| crystal | space group | case | functional | remark | result | experimental value |
|---|---|---|---|---|---|---|
| Pb₂S₃ | R3̄ | - | HSE06 | - | calculated minimum direct band gap 0.876 eV | - |
| Fe₂MgSr₃O₉ | P3̄m1 | -4.5% isotropic strain within the (0001) plane | DD-RSH-CAM | - | calculated minimum direct band gap 1.324 eV; maximum spin magnetic moment on a single atom 3.568 μ_B | - |
| Ca₂Sr₂As₂Se | I4/mmm | external pressure of 1 GPa | r²SCAN | - | calculated minimum direct band gap 1.028 eV | - |
| Ca3WO6 | P21/c | -1.2% uniaxial strain along [100] | HSE06 | - | calculated minimum direct band gap 4.888 eV; median optical transition energy E_med 9.682 eV | - |
| perovskite CaCsH₃ | Pm3̄m | - | HSE06+D3(BJ) | - | calculated minimum direct band gap 4.317 eV | - |
| Cd2Nb2O7 | C2/m | - | DD-PBE0 | - | calculated minimum direct band gap 5.528 eV | - |
| Ge₄STe₃ | R3m | - | HSE06 | doubtful | calculated minimum direct band gap 0.305 eV | - |
| ZnO | R3m | - | MVS | - | calculated minimum direct band gap 1.430 eV | ZnO (wurtzite, P63mc): band gap 3.4 eV (300 K) |
| Cd3Hg5O8 | P1 | at 4 GPa | rev-vdW-DF2 | - | calculated minimum direct band gap 0.601 eV | - |
| RuMg₂H₆ | Fm3̄m | -1% strain applied along the [111] axis | B1WC | - | calculated minimum direct band gap 4.415 eV | - |
| Zr₃TiSSe₇ | P3m1 | +1.2% isotropic strain within the (0001) plane | HSEsol | - | calculated minimum direct band gap 0.898 eV | - |
| Hg₂MgS₂Se | C2 | - | r²SCAN | - | calculated minimum direct band gap 1.514 eV | - |
| Ca₄H₆BrCl | C2/m | - | B3PW91 | - | calculated minimum direct band gap 3.204 eV | - |
| CuGa4AlTe8 | P-42m | +3% uniaxial strain along [001], other dimensions held | rVV10 | - | calculated minimum direct band gap 0.240 eV | - |
| In₂Se₃S₂ | Cm | - | HSE06 | - | calculated minimum direct band gap 2.526 eV; G_VRH 15.89 GPa; E_VRH 37.23 GPa; Poisson's ratio (Hill) 0.171; speed of sound (longitudinal, polycrystalline) 2.921 km s⁻¹; aggregate shear-wave velocity V_S 1.840 km s⁻¹ | - |
| Cu₆SrF₈ | R3̄ | - | LAK | - | calculated minimum direct band gap 0.663 eV | - |
| GaInB₂As₄ | P1 | - | r2SCAN50 | - | calculated minimum direct band gap 2.982 eV | - |
| BaCaHf2O6 | Amm2 | - | PBE0 | - | calculated minimum direct band gap 6.397 eV | - |
| C10H8BrAs3O2 | P21/m | - | r2SCAN+rVV10 | - | calculated minimum direct band gap 1.849 eV | - |
| C₁₂H₁₄Cl₄N₄O₂Pt | P1̄ | external pressure of 4.5 GPa | MN15 | - | calculated minimum direct band gap 4.614 eV | - |
| Ga₂ScBN₄ | R3m | - | PBEsol | - | calculated minimum direct band gap 2.347 eV | - |
| M-type TaLuO₄ | C2/c | - | B1WC | - | calculated minimum direct band gap 5.649 eV | - |
| C₁₄F₈S₂ | P2₁/c | - | B3PW91 | - | calculated minimum direct band gap 4.093 eV | - |
| C5H13N3O3 | P-1 | +2% biaxial strain in the (001) plane | r2SCAN0 | - | calculated minimum direct band gap 6.817 eV | - |